Calculated properties

KNaZnSe2, (001) film, about 8 Å thick (on the ordered crystal's own axes) by DFT-PBEsol → ionization potential 4.6 eV
Cs2NpBr6(111) surface (space group Fm-3m), film 6.3 angstroms in thickness by hybrid DFT (HSE06) → ionization potential 7.1 eV
ordered Ba0.5Sr0.5Te(11-20) surface (space group R3m), film 9.4 angstroms in thickness by HISS → ionization potential 4.9 eV
ordered Na0.8Li0.2I(100) surface (space group Immm), film 6.7 angstroms in thickness by optB88-vdW → ionization potential 5.3 eV
MgTe (space group R-3m), two-dimensional crystal, number of layers: 4 by r2SCAN+D3(BJ) → ionization potential 5.8 eV
Sr2HgAsSb(100) surface (space group Cmc21), film 4.6 angstroms in thickness by hybrid DFT (HSE06) → ionization potential 3.6 eV
Sr3NBi (space group P63/mmc), (11-20) surface, 10.9 Å film by HISS+SOC → ionization potential 2.6 eV
La5YAs6 (space group C2/m), (010) surface, 12.8 Å film by DFT (r2SCAN) → ionization potential 3.3 eV